Relaxed structures from a DFT study of interstitial H near the interface of amorphous Al2O3 on amorphous Si3N4

They can include metastable forms and reference structures, such as a clean host or a free molecule. Learned potentials proposed many of the starting structures, and made any amorphous part.

A periodic cell (Al52HN72O78Si54, charge +1), relaxed in HSE06:
257
Lattice="11 0 0 0 11 0 0 0 22.616" pbc="T T T"
Si 0.873 6.187 0.148
Si 5.833 1.146 0.163
N 6.559 2.687 0.205
O 0.12 4.721 0.233
N 4.522 4.864 0.262
N 10.765 1.916 0.42
N 0.125 10.225 0.447
O 0.014 7.513 0.53
Si 5.991 4.22 0.738
Si 10.134 8.877 0.711
Al 2.007 9.88 0.744
N 2.309 3.208 0.775
Al 8.895 2.378 0.966
O 8.61 0.589 1.101
Si 3.176 1.728 1.082
N 2.195 6.02 1.181
Si 3.154 4.613 1.273
N 6.806 9.25 1.333
N 1.987 0.591 1.355
Si 3.301 7.304 1.393
Si 0.322 0.638 1.519
N 8.783 6.032 1.659
N 6.129 0.704 1.9
N 2.473 8.663 2.017
Si 7.561 10.681 1.993
N 9.452 9.013 2.248
H 6.376 1.628 2.263
N 6.433 4.656 2.326
N 4.697 7.008 2.372
Si 5.856 8.358 2.487
N 4.056 1.88 2.552
Si 8.683 7.473 2.626
N 8.827 3.154 2.683
Si 8.148 4.739 2.657
N 3.687 4.489 2.961
Si 4.75 0.356 3.149
N 4.816 9.582 3.096
N 10.95 0.301 3.151
Si 5.105 5.465 3.155
N 7.1 7.498 3.299
Si 3.18 9.243 3.457
Si 9.711 10.129 3.601
N 8.108 10.799 3.642
Si 3.378 2.954 3.72
N 2.925 10.952 3.899
N 1.699 2.505 3.97
Si 1.366 0.834 4.051
N 0.356 4.921 4.123
N 9.497 7.218 4.05
Si 8.869 3.115 4.444
N 8.424 4.981 4.432
N 5.614 0.726 4.555
Si 10.152 5.821 4.696
Si 7.234 6.456 4.684
N 5.699 5.662 4.772
Si 7.223 0.448 4.987
Si 0.713 3.569 4.979
N 2.763 8.785 5.104
N 10.054 9.499 5.159
N 7.681 2.204 5.285
N 4.034 2.803 5.344
N 10.24 2.796 5.494
Si 9.335 7.98 5.606
Si 2.761 10.475 5.612
N 1.203 0.206 5.657
Si 4.907 1.413 5.914
N 7.628 7.494 5.969
N 10.251 6.677 6.216
N 7.221 10.317 6.338
Si 5.207 5.535 6.409
Si 10.899 10.414 6.35
N 1.502 3.725 6.511
Si 2.951 7.817 6.477
N 3.84 0.288 6.624
Si 3.172 3.448 6.695
N 4.633 7.243 6.707
Si 7.192 2.917 6.812
N 9.761 0.508 7.032
N 3.794 4.962 7.044
Si 7.186 8.676 7.079
N 6.067 1.65 7.183
Si 10.048 2.172 7.173
N 6.291 4.392 7.249
N 1.847 6.725 7.23
Si 8.386 10.695 7.537
Si 0.168 6.497 7.578
N 8.805 8.991 7.643
N 0.459 9.419 7.615
N 8.634 2.885 7.818
N 3.191 8.988 7.81
N 3.507 2.528 8.118
Si 0.885 3.922 8.139
Si 3.54 0.836 8.225
Si 2.943 5.837 8.244
Si 4.562 8.005 8.229
N 0.265 2.376 8.47
N 10.7 5.066 8.475
N 6.19 8.433 8.548
Si 10.173 8.856 8.613
Si 1.835 9.65 8.626
N 2.056 0.319 8.811
Si 6.279 1.118 8.823
N 7.629 0.046 9.037
Si 6.047 4.074 9.027
N 10.681 7.362 8.972
N 2.158 4.595 9.068
N 4.784 0.486 9.374
N 3.827 6.893 9.377
Si 8.301 3.255 9.478
N 6.713 2.56 9.564
Si 3.273 3.427 9.591
N 7.513 4.822 9.577
Si 1.194 1.532 9.679
N 4.674 4.316 9.995
Si 10.592 6.028 9.957
N 9.922 9.795 9.96
Si 6.198 8.443 10.289
N 1.613 9.147 10.257
Si 8.393 10.331 10.431
N 2.35 2.443 10.624
Al 3.077 8.121 10.696
N 9.357 3.077 10.817
O 6.305 6.755 10.837
N 4.706 9.108 10.832
Si 7.672 5.746 10.902
O 9.225 6.179 10.927
Si 0.306 10.045 10.95
Si 4.591 10.852 10.943
N 0.281 0.834 10.973
Al 4.579 5.809 11.04
O 0.727 5.914 11.069
N 7.48 9.055 11.196
Si 9.847 1.604 11.563
N 8.661 0.435 11.667
O 3.265 0.108 11.929
O 3.444 6.905 11.938
N 5.684 0.432 12.125
Al 2.655 1.76 12.311
Al 9.234 4.014 12.415
O 7.668 4.984 12.437
O 10.987 9.577 12.417
O 4.966 5.172 12.802
Al 0.944 5.801 12.769
Al 7.361 0.31 12.889
Al 7.3 8.469 12.976
O 3.991 2.767 13.086
O 9.82 2.332 13.178
O 10.568 4.713 13.261
Al 5.35 1.755 13.432
O 1.989 4.443 13.353
Al 4.742 10.242 13.393
O 6.163 7.245 13.472
Al 4.302 7.257 13.472
O 1.429 1.708 13.71
O 1.141 7.188 13.717
Al 9.933 9.727 13.707
Al 6.492 5.496 13.815
O 8.874 8.274 13.806
O 7.083 1.781 13.921
Al 0.628 3.366 13.915
Al 3.682 4.405 13.936
O 3.931 8.863 13.912
O 6.617 9.854 13.899
O 8.742 10.911 14.25
O 4.487 0.586 14.488
Al 8.799 1.716 14.834
O 3.815 6.168 14.777
O 0.272 9.863 14.885
Al 0.992 0.535 15.045
Al 0.878 8.199 15.019
O 7.859 5.975 15.087
O 5.956 4.285 15.155
Al 8.813 7.426 15.4
O 8.744 3.426 15.492
Al 7.463 10.265 15.558
O 10.499 1.259 15.712
O 0.548 3.577 15.693
O 3.387 3.682 15.661
O 10.523 7.392 15.96
O 2.327 0.13 16.109
Al 4.248 0.263 16.203
Al 7.462 4.574 16.181
Al 3.101 6.766 16.235
O 2.19 8.279 16.2
O 8.101 8.773 16.339
O 8.158 0.867 16.425
Al 4.949 3.465 16.5
O 6.026 10.682 16.466
Al 10.061 3.576 16.648
O 1.758 5.684 16.613
Al 1.974 3.931 16.689
O 4.881 1.763 16.89
Al 0.166 6.289 17.183
Al 6.615 1.308 17.29
Al 2.315 9.719 17.264
Al 9.9 0.809 17.354
O 6.817 3.193 17.358
O 9.778 5.189 17.359
O 6.799 5.674 17.569
O 4.154 6.824 17.644
O 3.964 10.117 17.595
O 9.585 2.488 17.963
O 4.547 4.161 18.092
O 9.525 10.203 18.087
Al 5.845 6.971 18.226
Al 8.188 8.955 18.223
O 1.503 3.412 18.312
O 6.358 8.608 18.315
O 0.466 0.801 18.37
O 1.314 9.265 18.597
Al 5.413 10.108 18.613
Al 6.307 4.326 18.741
O 6.712 0.387 18.844
O 0.777 6.436 18.815
O 8.948 7.452 18.839
Al 3.652 6.22 19.277
Al 10.957 10.283 19.283
Al 1.472 1.91 19.415
Al 9.191 5.763 19.361
Al 9.199 3.151 19.515
Al 4.007 3.375 19.641
O 7.91 4.466 19.609
O 3.262 1.792 19.713
O 10.337 4.456 19.779
O 5.358 6.159 19.834
Al 1.091 4.806 19.918
Al 1.256 7.82 19.854
O 2.934 4.796 19.97
O 3.068 7.718 19.977
O 7.969 9.444 20.141
O 5.692 3.425 20.19
O 4.519 10.164 20.156
Al 7.906 0.297 20.285
O 8.117 2.088 20.374
O 10.849 8.783 20.414
O 9.783 0.254 20.468
Al 9.203 8.167 20.608
O 1.402 0.526 20.706
Al 3.314 0.332 20.947
O 1.046 3.137 20.916
O 9.094 6.436 21.083
Al 7.214 3.409 21.218
O 1.127 6.312 21.16
Al 4.089 8.698 21.154
O 5.899 8.091 21.466
Al 10.94 0.504 21.701
O 6.743 0.088 21.794
Al 5.318 6.34 21.823
O 2.856 9.754 21.87
Al 7.061 9.25 22.118
O 6.838 5.264 22.2
O 8.776 3.724 22.309
O 8.858 8.746 22.301
N 4.185 1.139 22.428
Al 8.716 5.483 22.519
O 3.9 7.448 22.473
Si 0.813 3.248 22.564

A periodic cell (Al52HN72O78Si54, charge -1), relaxed in HSE06:
257
Lattice="11 0 0 0 11 0 0 0 22.616" pbc="T T T"
O 3.882 7.632 0.11
Si 5.829 1.056 0.164
N 6.384 2.69 0.162
O 0.161 4.678 0.224
Si 0.817 6.195 0.165
N 10.88 1.96 0.367
N 0.056 10.246 0.439
N 4.53 5.05 0.467
O 10.927 7.534 0.505
Si 10.029 8.911 0.711
Al 1.962 9.841 0.738
N 2.409 3.196 0.757
Si 5.95 4.223 0.773
Al 9.206 2.657 0.99
Si 3.221 1.667 1.056
N 6.487 8.067 1.055
O 8.663 1.001 1.179
N 2.11 6.008 1.24
N 1.992 0.565 1.319
Si 3.145 4.631 1.35
Si 0.336 0.647 1.492
Si 3.167 7.3 1.563
N 6.122 0.217 1.652
N 8.747 6.062 1.682
N 2.324 8.672 2.106
N 9.309 9.047 2.225
Si 7.535 0.887 2.332
N 6.429 4.646 2.386
N 4.118 1.754 2.531
Si 5.718 8.123 2.547
Si 8.521 7.517 2.606
N 9.035 3.327 2.732
Si 8.146 4.796 2.695
N 4.455 6.906 2.667
H 7.017 2.142 2.848
Si 4.955 0.251 2.991
N 3.65 4.37 3.028
N 10.932 0.296 3.11
N 4.782 9.494 3.065
Si 5.048 5.356 3.25
N 7.021 7.484 3.464
Si 3.138 9.261 3.48
Si 9.639 10.172 3.542
N 8.181 0.052 3.705
Si 3.388 2.815 3.708
N 2.835 10.921 3.917
Si 1.322 0.797 4.045
N 1.685 2.462 3.955
N 9.481 7.243 3.982
N 0.385 4.934 4.144
N 5.643 0.64 4.525
Si 8.895 3.188 4.483
N 8.429 5.021 4.486
Si 10.172 5.864 4.643
N 5.708 5.556 4.847
Si 7.212 6.407 4.776
Si 0.731 3.56 4.966
Si 7.247 0.499 5.063
N 2.74 8.784 5.14
N 9.985 9.53 5.128
N 7.665 2.284 5.308
N 4.035 2.726 5.341
N 10.248 2.816 5.523
Si 9.333 7.979 5.527
Si 2.701 10.479 5.602
N 1.148 0.231 5.679
Si 4.902 1.331 5.872
N 7.664 7.447 6.046
N 10.298 6.73 6.16
Si 10.852 10.412 6.335
N 7.228 10.305 6.36
N 1.52 3.691 6.501
Si 5.194 5.503 6.454
Si 2.957 7.813 6.487
N 3.818 0.248 6.62
Si 3.185 3.401 6.682
N 4.627 7.212 6.727
Si 7.167 2.923 6.835
N 9.737 0.512 7.048
N 3.778 4.922 7.052
Si 7.211 8.662 7.101
N 6.062 1.612 7.162
Si 10.035 2.174 7.18
N 1.856 6.71 7.227
N 6.269 4.374 7.308
Si 0.173 6.505 7.538
N 0.448 9.422 7.602
Si 8.378 10.691 7.568
N 8.79 9.008 7.706
N 8.616 2.87 7.84
N 3.192 8.96 7.843
N 3.509 2.505 8.125
Si 0.884 3.914 8.114
Si 3.535 0.812 8.214
Si 2.936 5.813 8.239
Si 4.562 7.984 8.242
N 10.695 5.067 8.426
N 0.255 2.378 8.474
N 6.187 8.419 8.555
Si 10.179 8.851 8.614
Si 1.827 9.64 8.616
N 2.047 0.309 8.806
Si 6.263 1.093 8.814
N 10.701 7.356 8.945
N 7.621 0.047 9.063
Si 6.029 4.048 9.06
N 2.142 4.581 9.069
N 4.776 0.453 9.363
N 3.828 6.861 9.384
Si 8.28 3.221 9.494
N 6.687 2.529 9.571
Si 3.258 3.412 9.587
N 7.499 4.784 9.599
Si 1.188 1.525 9.671
Si 10.586 6.021 9.921
N 4.655 4.293 10.012
N 9.932 9.772 9.975
N 1.613 9.137 10.249
Si 6.2 8.425 10.287
Si 8.398 10.307 10.432
N 2.337 2.434 10.621
Al 3.075 8.111 10.684
N 9.342 3.049 10.825
O 6.306 6.738 10.828
N 4.708 9.087 10.831
Si 7.68 5.738 10.893
O 9.213 6.215 10.874
Si 0.317 10.039 10.948
Si 4.59 10.831 10.938
N 0.278 0.823 10.96
Al 4.566 5.804 11.027
O 0.706 5.895 11.048
N 7.486 9.031 11.187
Si 9.849 1.579 11.563
N 8.673 0.402 11.673
O 3.258 0.101 11.896
O 3.429 6.897 11.931
N 5.689 0.415 12.113
Al 2.673 1.749 12.298
Al 9.236 3.965 12.439
O 7.692 4.968 12.416
O 0.02 9.584 12.422
Al 0.95 5.793 12.747
O 4.977 5.188 12.777
Al 7.366 0.298 12.884
O 4.013 2.767 13.05
Al 7.327 8.453 12.964
O 9.821 2.295 13.171
O 10.592 4.676 13.239
O 2.017 4.447 13.321
Al 5.356 1.746 13.424
Al 4.786 10.22 13.4
Al 4.322 7.237 13.452
O 6.185 7.236 13.457
O 1.453 1.698 13.693
O 1.118 7.184 13.695
Al 9.951 9.725 13.701
Al 6.521 5.485 13.787
O 8.906 8.263 13.773
O 7.092 1.766 13.906
Al 0.681 3.362 13.908
Al 3.71 4.405 13.922
O 3.956 8.845 13.889
O 6.641 9.838 13.874
O 8.757 10.902 14.249
O 4.468 0.58 14.454
Al 8.824 1.694 14.838
O 3.817 6.166 14.755
O 0.286 9.864 14.875
Al 1.018 0.529 15.046
O 7.924 5.937 14.986
Al 0.879 8.194 15.009
O 5.985 4.258 15.075
Al 8.842 7.394 15.366
O 8.788 3.4 15.457
Al 7.499 10.264 15.55
O 3.419 3.681 15.616
O 10.524 1.259 15.697
O 0.608 3.549 15.672
O 10.538 7.389 15.949
O 2.352 0.12 16.104
Al 7.505 4.548 16.126
Al 4.278 0.263 16.185
Al 3.095 6.776 16.212
O 2.193 8.295 16.171
O 8.131 8.753 16.283
O 8.19 0.866 16.434
O 6.053 10.737 16.366
Al 4.994 3.469 16.474
Al 10.112 3.549 16.625
O 1.757 5.692 16.581
Al 2.026 3.947 16.677
O 4.878 1.77 16.863
Al 0.166 6.279 17.186
Al 9.935 0.805 17.347
Al 6.615 1.322 17.279
O 6.805 3.219 17.316
O 9.82 5.154 17.281
Al 2.362 9.709 17.266
O 6.845 5.697 17.366
O 4.153 6.896 17.58
O 4.021 10.104 17.558
O 9.608 2.484 17.956
O 4.505 4.173 18.015
Al 5.894 7.008 18.012
O 9.625 10.164 17.989
O 6.388 8.646 18.196
Al 8.242 8.945 18.175
O 0.505 0.801 18.339
O 1.507 3.428 18.28
O 1.389 9.265 18.625
Al 6.271 4.501 18.735
Al 5.416 10.082 18.667
O 6.673 0.406 18.831
O 0.783 6.441 18.812
O 8.981 7.422 18.797
Al 3.823 6.215 19.28
Al 10.988 10.273 19.255
Al 1.488 1.93 19.383
Al 9.18 5.788 19.438
Al 9.164 3.18 19.487
O 5.564 6.084 19.491
Al 4.014 3.377 19.578
O 7.909 4.5 19.566
O 3.266 1.793 19.668
O 10.34 4.471 19.78
Al 1.124 4.84 19.891
O 2.979 4.825 19.925
Al 1.285 7.804 19.876
O 8.044 9.475 19.945
O 3.103 7.639 20.014
O 5.688 3.445 20.118
O 4.435 10.157 20.135
Al 7.898 0.276 20.278
O 9.792 0.273 20.42
O 8.107 2.099 20.375
O 10.848 8.78 20.388
Al 9.168 8.23 20.586
O 1.389 0.562 20.683
Al 3.27 0.311 20.924
O 1.13 3.182 20.872
O 9.043 6.502 21.113
Al 7.137 3.378 21.22
O 1.114 6.324 21.18
Al 4.032 8.669 21.17
O 5.778 8.156 21.275
Al 10.931 0.517 21.673
O 6.779 0.003 21.773
O 2.723 9.708 21.81
O 8.726 3.807 22.32
O 6.785 5.318 22.281
O 8.764 8.866 22.261
Al 6.895 9.182 22.3
N 4.174 1.055 22.387
Si 0.942 3.263 22.515
Al 8.568 5.571 22.54
Al 5.523 6.79 22.594

A periodic cell (Al52N72O78Si54), relaxed in r2SCAN:
256
Lattice="11 0 0 0 11 0 0 0 22.616" pbc="T T T"
O 3.91 7.64 0.133
Si 5.898 1.051 0.196
N 6.473 2.671 0.194
Si 0.798 6.208 0.208
O 0.138 4.695 0.255
N 10.851 1.964 0.409
N 4.523 5.019 0.428
N 0.084 10.241 0.464
O 10.901 7.543 0.626
Si 10.029 8.937 0.69
Al 1.981 9.849 0.739
N 2.401 3.192 0.764
Si 5.946 4.202 0.767
Al 9.052 2.538 0.962
N 6.564 8.1 1.028
O 8.768 0.782 1.062
Si 3.247 1.673 1.056
N 2.017 0.573 1.312
Si 3.138 4.631 1.339
N 2.113 6.018 1.252
Si 0.365 0.663 1.509
N 8.706 6.045 1.643
Si 3.157 7.314 1.572
N 6.267 0.297 1.739
N 2.326 8.69 2.118
Si 7.865 10.952 2.086
N 9.075 9.27 2.156
N 6.388 4.649 2.377
N 4.168 1.77 2.521
Si 8.41 7.533 2.518
Si 5.706 8.137 2.506
N 4.46 6.916 2.646
N 8.855 3.222 2.69
Si 8.1 4.774 2.655
Si 5.033 0.295 3.005
N 3.639 4.383 3.023
N 4.801 9.536 3.009
N 10.984 0.289 3.138
Si 5.029 5.364 3.256
N 6.981 7.492 3.457
Si 3.155 9.303 3.474
N 8.242 0.038 3.736
Si 3.41 2.825 3.705
Si 9.737 10.194 3.651
N 9.53 7.339 3.832
N 1.703 2.475 3.937
N 2.859 10.949 3.938
N 0.351 4.907 4.015
Si 1.361 0.82 4.084
Si 8.872 3.182 4.448
N 8.435 5.065 4.414
N 5.665 0.668 4.537
Si 10.182 5.903 4.498
N 5.696 5.551 4.848
Si 7.181 6.41 4.768
Si 0.722 3.582 4.918
Si 7.261 0.536 5.055
N 2.764 8.799 5.126
N 10.069 9.518 5.172
N 7.652 2.308 5.297
N 4.045 2.736 5.339
N 10.241 2.823 5.477
Si 9.362 7.972 5.451
Si 2.732 10.486 5.622
N 1.181 0.258 5.718
Si 4.918 1.349 5.891
N 10.331 6.719 6.047
N 7.7 7.465 6.004
N 7.248 10.323 6.339
Si 10.892 10.442 6.391
N 1.508 3.723 6.459
Si 5.184 5.516 6.463
Si 2.958 7.821 6.474
N 3.85 0.254 6.635
Si 3.174 3.419 6.668
N 4.638 7.231 6.711
Si 7.168 2.949 6.836
N 9.731 0.532 7.029
N 3.764 4.94 7.046
Si 7.231 8.67 7.087
N 6.074 1.636 7.177
Si 10.034 2.194 7.162
N 1.844 6.723 7.201
N 6.267 4.395 7.307
Si 0.151 6.498 7.476
N 0.45 9.449 7.643
Si 8.375 10.707 7.571
N 8.785 9.03 7.725
N 8.622 2.897 7.827
N 3.188 8.97 7.834
N 3.492 2.522 8.114
Si 0.875 3.924 8.087
Si 3.542 0.831 8.225
Si 2.915 5.832 8.237
Si 4.564 7.996 8.234
N 0.264 2.381 8.445
N 10.673 5.065 8.378
N 6.194 8.425 8.543
Si 10.17 8.858 8.631
Si 1.838 9.649 8.639
N 2.062 0.318 8.821
Si 6.273 1.118 8.835
N 10.676 7.346 8.888
N 7.63 0.069 9.069
Si 6.034 4.071 9.073
N 2.124 4.592 9.053
N 4.781 0.485 9.378
N 3.816 6.874 9.376
Si 8.294 3.251 9.491
N 6.702 2.556 9.586
Si 3.246 3.429 9.585
N 7.508 4.817 9.589
Si 1.184 1.537 9.666
Si 10.578 6.027 9.889
N 4.647 4.304 10.01
N 9.928 9.749 10.014
Si 6.197 8.443 10.284
N 1.609 9.136 10.266
Si 8.397 10.321 10.446
N 2.324 2.455 10.621
Al 3.074 8.116 10.694
N 9.359 3.078 10.821
O 6.293 6.755 10.83
N 4.701 9.104 10.823
N 0.268 0.834 10.948
Si 7.681 5.771 10.887
O 9.218 6.248 10.864
Si 4.584 10.848 10.95
Al 4.565 5.807 11.042
O 0.705 5.91 11.019
Si 0.32 10.047 10.969
N 7.475 9.048 11.196
Si 9.849 1.6 11.563
N 8.663 0.433 11.675
O 3.243 0.115 11.902
O 3.427 6.905 11.942
N 5.681 0.433 12.127
Al 2.654 1.765 12.301
Al 9.229 3.993 12.438
O 7.687 4.994 12.41
O 0.043 9.64 12.463
Al 0.941 5.809 12.727
O 4.973 5.178 12.776
Al 7.361 0.317 12.892
O 3.996 2.778 13.046
Al 7.312 8.464 12.973
O 9.824 2.323 13.182
O 10.573 4.717 13.244
O 1.998 4.458 13.319
Al 5.352 1.775 13.429
Al 4.771 10.247 13.421
O 6.163 7.248 13.469
Al 4.301 7.265 13.471
O 1.437 1.71 13.703
O 1.121 7.206 13.675
Al 9.944 9.733 13.724
Al 6.505 5.49 13.782
O 8.898 8.269 13.775
O 7.093 1.791 13.917
Al 0.65 3.38 13.914
Al 3.692 4.408 13.918
O 3.931 8.873 13.914
O 6.627 9.851 13.888
O 8.747 10.915 14.254
O 4.469 0.611 14.476
Al 8.819 1.707 14.849
O 3.802 6.168 14.757
O 0.263 9.859 14.92
Al 1.005 0.532 15.049
O 7.91 5.935 14.989
Al 0.873 8.191 15.008
O 5.963 4.255 15.082
Al 8.833 7.392 15.364
O 8.782 3.413 15.487
O 3.4 3.668 15.616
Al 7.482 10.267 15.559
O 10.514 1.263 15.714
O 0.577 3.577 15.685
O 10.534 7.367 15.947
O 2.339 0.123 16.111
Al 7.478 4.543 16.12
Al 4.256 0.266 16.201
Al 3.092 6.771 16.222
O 2.179 8.284 16.182
O 8.129 8.757 16.292
O 8.177 0.866 16.446
O 6.036 10.725 16.398
Al 4.967 3.456 16.482
O 1.762 5.685 16.615
Al 10.096 3.564 16.663
Al 2.013 3.932 16.686
O 4.855 1.762 16.91
Al 0.177 6.29 17.202
Al 6.606 1.32 17.299
O 6.787 3.213 17.326
Al 2.339 9.704 17.268
Al 9.919 0.8 17.359
O 9.813 5.17 17.366
O 6.861 5.692 17.38
O 4.155 6.892 17.587
O 3.996 10.098 17.579
O 9.599 2.478 17.98
O 4.487 4.173 18.027
Al 5.893 6.993 18.02
O 9.58 10.172 18.051
O 6.383 8.633 18.209
Al 8.219 8.937 18.183
O 1.514 3.402 18.296
O 0.493 0.788 18.36
O 1.374 9.253 18.635
Al 6.273 4.481 18.739
Al 5.408 10.075 18.653
O 6.685 0.382 18.847
O 0.765 6.433 18.846
O 8.993 7.431 18.791
Al 3.821 6.19 19.277
Al 10.99 10.27 19.284
Al 1.485 1.915 19.401
Al 9.205 5.751 19.353
Al 9.18 3.151 19.529
O 5.563 6.056 19.496
Al 4.003 3.367 19.59
O 7.914 4.471 19.57
O 3.269 1.775 19.702
O 10.35 4.444 19.808
Al 1.117 4.833 19.928
Al 1.288 7.801 19.893
O 2.966 4.816 19.956
O 3.1 7.618 20.017
O 7.988 9.419 20.029
O 5.679 3.423 20.132
O 4.471 10.137 20.158
Al 7.901 0.259 20.283
O 8.097 2.07 20.389
O 10.858 8.777 20.422
O 9.78 0.243 20.458
Al 9.201 8.176 20.56
O 1.385 0.549 20.707
Al 3.301 0.304 20.94
O 1.119 3.17 20.907
O 9.066 6.461 21.078
Al 7.142 3.382 21.203
O 1.095 6.358 21.227
O 5.759 8.056 21.232
Al 4.027 8.644 21.164
Al 10.925 0.526 21.699
O 2.736 9.7 21.811
O 6.799 10.965 21.804
Al 6.938 9.091 22.097
O 8.795 8.819 22.243
O 8.752 3.758 22.28
O 6.8 5.283 22.267
N 4.237 1.033 22.424
Si 0.909 3.266 22.55
Al 8.608 5.518 22.499
Al 5.523 6.742 22.569
